Computed values

[detailed balance with unit sticking on rev-vdW-DF2] cyclo[C(CHCH3)CHCHCHCH] adsorbed on Al-terminated Ni2Al3(10-11) (remark: this method missed its lab check on binding energies): log10(k_d/s⁻¹) for desorption at 200 °C = -11.6, log10(k_d/s⁻¹) for desorption at 300 °C = -6.4, log10(k_d/s⁻¹) for desorption at 400 °C = -2.8
[RPBE//r²SCAN+rVV10] H-terminated Si(110) (one H per top Si atom) with 2.4 H per nm² replaced by I, removal of one surface atom as SiI2(g), 1.25 nm² surface cell (remark: not checked against measurements; an upper bound): removal energy at the easiest site found, with any ligands taken from the surface = 3.91 eV
[harmonic transition-state theory on optB88-vdW//rev-vdW-DF2] elementary step chd* → cyclo[CH2CHCHCHCHCH]* + H* on Ru(0001) with coadsorbed CH3 at 5.9 per nm², 1.02 nm² cell, chd: 1,3-cyclohexadiene (remark: the same calculation in rev-vdW-DF2 missed its lab check on clean surfaces' barriers; may be too fast, as any rise to the separated fragments isn't counted): log10 of the forward rate coefficient in s⁻¹ at 200 °C = 10.4, log10 of the forward rate coefficient in s⁻¹ at 300 °C = 10.9, log10 of the forward rate coefficient in s⁻¹ at 400 °C = 11.3
[DFT-r2SCAN] A-type lanthanum oxide, complex formed by the H interstitial and Si substituting for La (H_i–Si_La), charge -2, C1 symmetry, local vibrational mode: the 2nd highest of 5 (remark: the structure may be metastable in r2SCAN): KE(defect H)/KE(mode) = 0.92, fractional contribution to the kinetic energy of the mode from one oxygen atom located 1.71 Å from the defect silicon = 0.02, inclination to the c axis of the motion of the hydrogen atom in the defect = 69 °
[HSE06 on r²SCAN geometries] a-Ga-Zn-O (cation ratio Ga:Zn = 2:1), Ga atom (neighbours O at 1.84, 1.89 and 2.14 Å; H at 1.80 Å; nearest metal Zn at 2.70 Å; 1.8 Å from the defect) with the most spin in its sphere at an O vacancy holding one H (charge 0; as H on metal; the missing O was bonded to 2 Ga and 1 Zn; nearest metals Ga at 1.8 Å, Zn at 2.0 Å, Ga at 2.4 Å, Ga at 2.6 Å and Zn at 3.2 Å) (remark: not checked against measurements; a learned potential made the glass; it may ionize in a larger cell; this method's Ga and In couplings were 30 to 70% too small in two measured radicals; the isotropic part lacks core polarization; this form is never the stable one in HSE06): a_iso for ⁶⁹Ga = 2490 MHz, principal value of A(⁶⁹Ga) with the smallest magnitude = 2419 MHz, intermediate-magnitude principal component of the gallium-69 hyperfine interaction = 2427 MHz, principal ⁶⁹Ga hyperfine coupling constant of largest magnitude = 2624 MHz
[r²SCAN+rVV10] H-terminated 4H-SiC(000-1) (one H per surface C atom), etch step F2(g) → F (on a further H) + F (on the site's neighbour Si), with the surface's C-Si and C-H parted, which frees HF (the first reaction of F2 near the C-Si back bond of (*Si)3CH), 0.98 nm² surface cell (remark: on the hexagonally stacked one of this polytype's two terraces; the path was followed in a higher electronic state): ZPE correction to ΔE_rxn (product relative to separated reactants) = 0.05 eV
[rev-vdW-DF2//r²SCAN+rVV10] (101)-oriented alpha-cristobalite SiO2 with a silanol number of 4.9 OH/nm2 (all single silanols), reaction O-AlCl(OH)* + H2O → O-Al(OH)2* + HCl (co-reactant's ligand exchange; following O-H* + AlCl3 → O-AlCl2* + HCl and then O-AlCl2* + H2O → O-AlCl(OH)* + HCl; the grafted Al is bonded to one O and one OH of the surface), 1.63 nm² supercell (remark: r2SCAN+rVV10 missed its lab check on barriers; a higher saddle may lie on the way): energy barrier relative to the adsorbed reactants = 0.92 eV, ΔE‡ relative to separated reactants = 0.01 eV, activation energy of the back reaction from an intermediate = 0.60 eV, effective barrier with desorption included (largest climb from any state to a later one along the reaction path) = 1.24 eV
[ωB97M-V//ωB97X-D3(BJ)] gas-phase abstraction Ir(EtCp)(CO)2 + O → Ir(cyclo[C(CHCH3)CHCHCHCH])(CO)2 + OH (remark: this method missed its lab check on transition metals' reaction enthalpies): enthalpy change of the reaction at 298 K = -57.1 kJ/mol, Gibbs free energy of the products relative to the reactants at 100 °C and 1 bar = -71.4 kJ/mol, Gibbs free energy of the products relative to the reactants at 200 °C and 1 bar = -75.3 kJ/mol, Gibbs free energy of the products relative to the reactants at 300 °C and 1 bar = -79.4 kJ/mol, Gibbs free energy of the products relative to the reactants at 400 °C and 1 bar = -83.4 kJ/mol
[HSE06 on r²SCAN geometries] amorphous InGaZnO4 (cooled at 3 K/ps), metal with a share of the trapped electrons at an O vacancy holding one H (charge -1; with two electrons trapped on metals) (remark: such values missed their lab check, which had only other elements; a learned potential made the glass; some sites may ionize in a larger cell; some sites include a lasting rearrangement of the glass; most sites are probably less stable than at charge +1): unsigned ¹¹⁵In QCC (C_Q), avg. of the 6 sites with In–O CN of 5 = 209 MHz
[HSE06 ΔSCF on r²SCAN geometries] a-In-Zn-O (cation ratio In:Zn = 5:1), Zn atom (neighbours O at 1.91, 1.93, 1.96 and 2.15 Å; nearest metal Zn at 3.05 Å), quenched sample no. 6, free of defects (remark: not checked against measurements; a learned potential made the glass): Zn 2p core-level shift (CLS) from the mean Zn binding energy in the pristine film = -0.16 eV
[r²SCAN ΔSCF on r²SCAN+rVV10 geometries] bare Cu(111), C atom (bonded to H and 2 C; one of 3 alike) of intact adsorbed pyridine, coverage 1.14 per nm² (remark: not checked against measurements): initial-state part of the C 1s shift (relative to C bonded to H and 2 C in gaseous pyridine, a mean over 3 such atoms, after adding the adsorbate-free surface's work function) = 1.56 eV
[harmonic transition-state theory on rev-vdW-DF2] dissociation of adsorbed SiH3CH3 into adsorbed SiH2CH3 and H on the Si-terminated C54-TiSi2(111) surface precovered with 3.7 N(CH3)2/nm², surface cell area 1.36 nm² (remark: this method missed its lab check on clean surfaces' barriers; the barrier may be too high, as the path starts above the reactants' lowest state; the layer rearranges into a higher form than its reference, and a lower one may exist): log10 of the forward rate coefficient in s⁻¹ at 200 °C = 3.5, log10 of the forward rate coefficient in s⁻¹ at 300 °C = 4.8, log10 of the forward rate coefficient in s⁻¹ at 400 °C = 5.7, log10 of the reverse rate coefficient in s⁻¹ per surface site at 300 °C, for unit coverages of the reacting species = 5.3, base-10 logarithm of the reaction probability per incident gas molecule at 300 °C, if not blocked by the layer = -7.8
[HSE06 ΔSCF on r²SCAN+rVV10 geometries] hydroxylated α-Al2O3(0001) slab carrying 15.3 bridging OH groups per square nanometer of surface, C atom (in C8H17Cu2N2; bonded to 3 H and C; C-C 1.51 Å) of the adsorbed product of the step O-H* + [Cu(iPr-amd)]2 → O-Cu2(iPr-amd)* + HiPr-amd (iPr-amd = N,N'-diisopropylacetamidinato), θ = 0.73 nm⁻² (remark: its lab check passed, but had no case like this; the product may have lower forms): E_B(C 1s) (adsorbate-free surface E_vac = 0, calibrated to one experimental line) = 289.95 eV
[ωB97M-V/SMD//B3LYP-D4] reaction of HF2⁻ with Si(OH)3-C2H5 in water that breaks the Si-C bond (cluster model of an as-made or post-plasma low-k film), dissociative (D) path, alternative to the lowest located, +3 explicit H2O, 1 M etchant (remark: this method missed its lab check; rough, as a constrained structure stands in for a saddle): overall free-energy barrier ΔG‡ (25 °C, largest climb from the reactants or any earlier minimum) = 185.6 kJ/mol
[DFT-HSE06] wurtzite AlN in P63mc, Ca on Al's site next to interstitial H, net spin 1 μB at charge +1 and 0 μB at charge 0 (remark: such energies were too low in their lab check): vertical emission energy for radiative electron capture at charge state +1 = 4.26 eV, vertical photoionization energy for hole emission from charge state +1 = 1.33 eV
[ωB97X-D3(BJ)] gaseous CoCp(py)⁺, quartet, cation of: (cyclopentadienyl)(pyridine)cobalt: Hirshfeld charge on Co = 0.43 e, Hirshfeld charge of the cyclopentadienyl ligand = 0.14 e, Hirshfeld partial charge on the C5H5N ligand = 0.42 e, Hirshfeld N_α − N_β for the Co atom = 2.58, Hirshfeld spin on Cp = 0.36, Hirshfeld spin population of the py ligand = 0.06